DFT results

Calculations on a neutral Ru vacancy defect in Ti-Mo-Ru-Co compound Ti3MoRuCo [P4mm] (24-atom cell, from the pure elements) with GGA-PBEsol yield a formation energy of 3.12 eV.

Calculations on a neutral Pd antisite on the Ge site in palladium germanide Pd4Ge [Cmmm] (30-atom cell, Ge-rich) with GGA-PBEsol yield a formation energy of 3.66 eV.

With r2SCAN+rVV10, we obtain for a neutral Ga vacancy defect in copper gallium aluminum oxide CuGa4AlO8 [F-43m] (28-atom cell, from the pure elements) (remark: doubtful: a missing or small moment may come from starting with too little spin, or none) a formation energy of 4.46 eV.

Calculations on a neutral Y vacancy defect in YFe2GeP [I4mm] (25-atom cell, from the pure elements) with MACE-MPA-0 (machine-learned potential) yield a formation energy of 3.83 eV.

With r²SCAN, we obtain for a neutral K vacancy in K4Ta3NbO12 [Im-3m] (40-atom cell, from the pure elements) a formation energy of 4.90 eV.

With SevenNet-0 (machine-learned potential), we obtain for a neutral Ge antisite on the Sn site in SnGeSe3 [P2_1/c] (40-atom cell, from the pure elements) (remark: doubtful: it includes the strain energy of another functional's geometry) a formation energy of 0.46 eV.

Calculations on a neutral Y vacancy defect in yttrium nickel arsenide YNi4As2 [P4_2/mnm] (28-atom cell, from the pure elements) with SevenNet-l3i5 (machine-learned potential) yield a formation energy of 3.05 eV.

Calculations on a neutral As-on-Sb antisite (site 2 of 4) in Ga7BAs4Sb4 [P1] (32-atom cell, from the pure elements) with optB88-vdW (remark: doubtful: it includes the strain energy of another functional's geometry) yield a formation energy of -0.51 eV.

Calculations on a neutral Ta vacancy defect (next to 1 Ti and 7 W) in Ti-Ta-W compound TiTa6W5 [Immm] (24-atom cell, from the pure elements) with PET-OMAD-S (machine-learned potential) yield a formation energy of 4.37 eV.

Calculations on a neutral V interstitial in V5P3 [P63/mcm] (32-atom cell, P-rich) with N12 (remark: doubtful: it includes the strain energy of another functional's geometry) yield a formation energy of 3.54 eV.

With HSE, we obtain for a neutral Ru antisite on the Hf site in hafnium ruthenium nickel silicide HfRuNiSi2 [I-4m2] (25-atom cell, from the pure elements) (remark: doubtful: it includes the strain energy of another functional's geometry) a formation energy of 3.08 eV.

With HSE, we obtain for a neutral Se antisite on the Na site (site 1 of 4) in Na4MgSi2Se6 [C2] (26-atom cell, from the pure elements) (remark: doubtful: it includes the strain energy of another functional's geometry) a formation energy of 3.97 eV.

With SevenNet-l3i5 (machine-learned potential), we obtain for a neutral Cl interstitial in sodium lutetium chloride Na3LuCl6 [R-3] (30-atom cell, from the pure elements) (remark: doubtful: the cells may differ in a second way, such as a distortion that only some of them made, so their differences needn't come from the stated change) a formation energy of 0.02 eV.

Calculations on a neutral Hf vacancy in HfTiFeIr [F-43m] (32-atom cell, from the pure elements) with GGA-PBEsol yield a formation energy of 3.22 eV.

With MACE-MPA-0 (machine-learned potential), we obtain for a neutral Al vacancy defect (10-fold site) in Ca-Fe-Al compound CaFe4Al8 [I4/mmm] (26-atom cell, from the pure elements) a formation energy of 2.16 eV.

Calculations on a neutral Ta antisite on the Nb site (site 2 of 7) in Ta-Nb compound TaNb15 [Cmmm] (32-atom cell, Nb-rich) with GGA-PBEsol (remark: doubtful: the reference from which the result counts may be unsound) yield a formation energy of 0.10 eV.